samarium molybdenum carbide (Sm2Mo2C3) in #12 by DFT-r2SCAN -> optical reflectivity R at 450 nm 40 %, optical reflectivity R at 550 nm 42 %, optical reflectivity R at 633 nm 41 %, optical reflectivity R at 650 nm 42 %
NdPdSn intermetallic in #189 by DFT-r2SCAN -> optical reflectivity R at 450 nm 47 %, optical reflectivity R at 550 nm 48 %, optical reflectivity R at 633 nm 50 %, optical reflectivity R at 650 nm 52 %
Ag3Sc2GeSe6 in #12 by DFT-r2SCAN -> optical reflectivity R at 450 nm 39 %, optical reflectivity R at 550 nm 34 %, optical reflectivity R at 633 nm 32 %, optical reflectivity R at 650 nm 33 %
lanthanum palladium gold arsenide (La2Pd4AuAs3) in #115 by DFT-r2SCAN -> optical reflectivity R at 450 nm 44 %, optical reflectivity R at 550 nm 44 %, optical reflectivity R at 633 nm 43 %, optical reflectivity R at 650 nm 44 %
La5Ag5Zn2 intermetallic in #12 by DFT-r2SCAN -> optical reflectivity R at 450 nm 49 %, optical reflectivity R at 550 nm 61 %, optical reflectivity R at 633 nm 67 %, optical reflectivity R at 650 nm 69 %
Ba2YPtO6 in Fm-3m by DFT-r2SCAN -> optical reflectivity R at 450 nm 12 %, optical reflectivity R at 550 nm 11 %, optical reflectivity R at 633 nm 9 %, optical reflectivity R at 650 nm 10 %
LaPtZnAl2 in P4/nmm by DFT-r2SCAN -> optical reflectivity R at 450 nm 51 %, optical reflectivity R at 550 nm 56 %, optical reflectivity R at 633 nm 58 %, optical reflectivity R at 650 nm 59 %
yttrium tantalum boride (YTaB4) in #191 by DFT-r2SCAN -> optical reflectivity R at 450 nm 49 %, optical reflectivity R at 550 nm 52 %, optical reflectivity R at 633 nm 54 %, optical reflectivity R at 650 nm 55 %